Calculated properties

With HSE06, we obtain for V_As near the In₀.₅Al₀.₅As/In₀.₅Ga₀.₅As(001) interface, with the In₀.₅Al₀.₅As pseudomorphic (d_int = 8.1 Å in In₀.₅Al₀.₅As (interface #2), 1NN shell: 2 Al, 2 In) (remark: one site in one model; one charge is only metastable; this method missed its lab check; includes rebonding) an ET,vert(0→-1) − EV(In₀.₅Ga₀.₅As) of 1.16 eV, a Franck-Condon shift in the final state of the 0 → -1 charge transition of 0.50 eV, an ET,vert(-1→0) − EV(In₀.₅Ga₀.₅As) of 0.11 eV, a Franck-Condon shift in the final state of the -1 → 0 charge transition of 0.55 eV and a total mass-weighted displacement, 0/-1 of 11.5 amu^½ Å.